Simulation summary

Formula  System  Method  Remark  Energy relative to its polar form at -2 V/nm [meV per 10-atom cell]  Energy relative to its polar form at -1 V/nm [meV per 10-atom cell]  Energy relative to its polar form at -0.4 V/nm [meV per 10-atom cell]  Energy relative to its polar form at 0 V/nm [meV per 10-atom cell]  Energy relative to its polar form at 0.4 V/nm [meV per 10-atom cell]  Energy relative to its polar form at 1 V/nm [meV per 10-atom cell]
a CuInP2S6-type monolayer of CuInP2S6 at the transition state of uniform reversal with its dipole like the polar form's  the polar form is taken with its dipole pointing up, in an applied vertical field D/ε0, positive upward, atoms held fixed  LDA  not checked against measurements  201.13  207.70  211.72  214.43  217.17  221.33